crystal	space group	case	functional	remark	ionization potential [eV]
PdP2	C2/c	(110) facet, Pd-terminated, with P beneath, from the bulk band edges	HSE06	-	4.84
Sn2SrSe3	Immm	(001) facet, SnSe-terminated, with SrSe beneath, from the bulk band edges	HSE06	-	5.30
DyP5	P21/m	(10-1) facet, P-terminated, with DyP2 beneath, from the bulk band edges	r2SCAN	4f levels left out	4.99
In2SiF6	Fmmm	(001) facet, In-terminated, with 2 F beneath, from the bulk band edges	r2SCAN+rVV10	-	5.37
YAM (Al2Y4O9)	-	(001) facet, terminated by a half-occupied layer of O, with O, Y, Y, O, O, Al, AlO3, Y, Y, O, O, O, O, Y, Y, AlO3, Al, O, O, Y, Y, O and 2 O beneath, from the bulk band edges	r2SCAN	-	6.17
Sc2Se3	C2/m	(10-1) facet, Sc2Se3-terminated, with Sc2Se3 beneath, from the bulk band edges	r2SCAN	-	5.45
GaInCuAgTe4	I-4	(101) facet, Cu-terminated, with Te beneath, from the bulk band edges	r2SCAN+rVV10	-	4.96
SnAu2F8	P-1	(01-1) facet, F-terminated, with F and F beneath, from the bulk band edges	HSE06	-	9.98
Cu4TiTe4	I-42m	(101) surface, ending in half a plane of Cu over Te, from the bulk band edges	HSE06	-	5.10
K3O3N	I4cm	(110) facet, K-terminated, with K2O2 beneath, from the bulk band edges	HSE06	-	3.04
WBaS4	P21/c	(001) facet, S-terminated, with S and S beneath, from the bulk band edges	HSE06	-	6.79
C7H7LaN2O8	P-1	(01-1) facet, O-terminated, with H (out of HN), CH, O (out of HO), a half-occupied layer of C, CO, H (out of HO), N (out of HN), N and C beneath, from the bulk band edges	r2SCAN+rVV10	-	7.73
Al2MgBa2As4	C2/m	(20-1) facet, terminated by a half-occupied layer of Mg, with As beneath, from the bulk band edges	r2SCAN+rVV10	-	3.47
AgCd2AlS4	I-42m	(110) surface, ending in AgAlS2 over S, from the bulk band edges	r2SCAN	-	6.21
Pd3As2O8	P-1	(001) facet, O-terminated, with PdO beneath, from the bulk band edges	HSE06	-	6.68
In2BaSe4	Fddd	(011) facet, Se-terminated, with 3 Se beneath, from the bulk band edges	r2SCAN+rVV10	-	6.15